{"formula": "4 Sn atoms clustered on an α-cristobalite SiO2(101) surface having 4.9 single surface hydroxyls (one OH per Si) per nm²", "case": "unreacted with the surface", "xc": "r²SCAN+rVV10", "remark": "this method missed its lab check", "energy of the heaped or upright form less the flat-lying form [eV]": 0.07}
{"formula": "Mn6 cluster adsorbed on the bare TiN(111) surface with Ti termination", "case": "unreacted with the surface", "xc": "r²SCAN+rVV10", "remark": "this method missed its lab check; a larger cell may hold a lower, longer shape; the slab's magnetism may be an artefact", "energy of the heaped or upright form less the flat-lying form [eV]": 1.26}